formula & case & theory & remark & ¹⁷O quadrupolar coupling constant C_Q [MHz] & electric field gradient asymmetry parameter \\
\hline
am-InGaZnO₄ & O atom (bonded to 1 In, 1 Ga and 1 Zn; 2.84 Å from the defect) at an O vacancy (charge 0; the missing O was bonded to 1 Ga and 2 Zn; nearest metals Zn at 1.6 Å, Ga at 1.7 Å, Zn at 1.8 Å, Zn at 2.7 Å and Zn at 3.3 Å) & DFT-r2SCAN & such values missed their lab check; a learned potential made the glass & 3.10 & 0.56 \\